First-principles data

According to HSE06, InAl2P2As (space group Cm) has a theoretical band gap of 2.2 eV. At the optB86b-vdW level, rhombohedral BeCd2ZnS4 (space group R3m, rhombohedral) (-1.2% strain applied along the [11-20] axis) shows a theoretical band gap of 1.4 eV. At the HSE06 level, rhombohedral Ba6MgZnSe8 (space group R32, rhombohedral) shows a theoretical band gap of 2.7 eV. According to TM, cubic MgRuIrSn (space group F-43m, cubic) has a formation energy of -0.4 eV per atom.